Calculated properties

DFT (r2SCAN) gives Bi substituting for Sn (site 1 of 2) in CaRu4Sn6 (I-42m) (1 in 18) an a of 6.905 Å, a lattice parameter c of 9.840 Å, a mean distance between the dopant and its 4 nearest neighbours of 2.709 Å and a per-atom volume change ΔV/V0 of 0.510 %.